Computed values

HfGeO4 in I41/a, Ir substituting for Ge, 12.5% Ir / optB88-vdW / total spin magnetic moment of the cell 1 μ_B / largest on-site spin moment 0.603 μ_B
Al2Fe5Si in Fmmm, In(Si), on 1 of 4 sublattice sites / PBEsol+DMFT / largest paramagnetic-state d-shell local moment at long times 2.095 μ_B / highest instantaneous on-site magnetic moment of the d electrons 2.456 μ_B
CoNi3Al3 in Imm2 / PBEsol / V/N 11.8 Å³ per atom
In2AlSe3 in P1, atomically thin sheet, 2-layer / r²SCAN+D3(BJ) / ionisation energy 5.92 eV
Zn5NiTi2 in I4/mmm, neutral Ni(Ti), calculated in a cell of 32 atoms / HSE06 / density of states within about 0.4 eV of the Fermi energy 0.353 states/eV per atom / electron spin polarization in an energy window around EF 2.69 % / total spin magnetic moment of the cell 4.527 μ_B / largest on-site spin moment 0.983 μ_B
Zn3BPO7 in Cm / DD-RSH-CAM / calculated width of the largest electronic gap close to EF 7.636 eV / calculated energy separation between the highest filled and lowest empty states 7.636 eV
Mn4Pt2CuAg in C222 / r2SCAN (remark: not the ground state) / average distance from Ag to its 12 nearest neighbors 2.780 Å
YLF (YLiF4), (0 0 1) face, 10.7 Å thin film / PBEsol / ionisation energy 8.79 eV
HP3-SiS2, Mn(Si), on 1 of 8 sublattice sites / CAM-B3LYP / calculated energy separation between the highest filled and lowest empty states 0.000 eV / total spin magnetic moment of the cell 3 μ_B / largest on-site spin moment 3.532 μ_B
SrSiV2O8(10-10) slab in P-3, 9.2 Å thin film / BEEF-vdW / E_vac − E_CBM 5.95 eV
Al4GaPAs4 in Imm2 / HSE06 / V/N 22.4 Å³ per atom
wurtzite ZnSe in P63mc, Zr substituting for Zn, 1 in 24 / PET-OMat-S (machine-learned potential) / substitutional energy 0.82 eV
MoSi2-type PdTi2 in I4/mmm, Re(Ti), on 1 of 18 sublattice sites / SG4 / density of states within about 0.4 eV of the Fermi energy 0.878 states/eV per atom
ordered In0.5Ga0.5S in P63mc, atomically thin sheet, 2-layer / HSE06@PBE / calculated Eg^dir 2.313 eV
WV5Ta4C5 in P3m1 / r²SCAN+SOC / density of states within about 0.4 eV of the Fermi energy 0.402 states/eV per atom
NbPd14Al in P4/mmm, neutral O interstitial, 32-atom cell / HSE06 / density of states within about 0.4 eV of the Fermi energy 0.592 states/eV per atom
Sr4Ca3, (110) film, about 10 Å thick ({110} on the underlying cubic axes), with Sc for the outermost Ca / r2SCAN / density of states within about 0.2 eV of the Fermi energy 2.024 states/eV per atom
Sn2TaS4Se2 in P1, neutral V(Sn) (next to 3 S and 3 Se), calculated in a cell of 36 atoms / r²SCAN+D3(BJ) / mean outward displacement of first-shell atoms from the defect site 0.074 Å / max. displacement of host atoms 0.394 Å
Sn2Sb3O10 in C2/m / r2SCAN / E_f -1.52 eV per atom
SrLaAuIn in F-43m, neutral Sr vacancy, 32-atom cell, from the pure elements / HSE06 (remark: doubtful: it includes the strain energy of another functional's geometry) / ΔEf 2.28 eV
Y2PTe in R-3m / HSE06 / density of states within about 0.4 eV of the Fermi energy 0.305 states/eV per atom / Hill shear modulus 50.11 GPa / Young's modulus E in the Hill approximation 123.5 GPa / elastic constant C11 141.6 GPa / elastic constant C12 37.59 GPa / elastic constant C13 51.51 GPa
ZrMg, thin film exposing the (001) face, slab thickness ca. 10 Å, Miller indices {100} in the underlying cubic lattice, Cd substitution at the outermost Mg positions / PBEsol / work function φ 3.78 eV
Ba2Pd3Ga4Sn in C222, Sr substituting for Ba, 1 in 6 / HSE06 / density of states within about 0.4 eV of the Fermi energy 0.407 states/eV per atom
GaCu2Ca2 in C2/c / HSE06 (remark: doubtful: it includes the strain energy of another functional's geometry) / E_f -0.26 eV per atom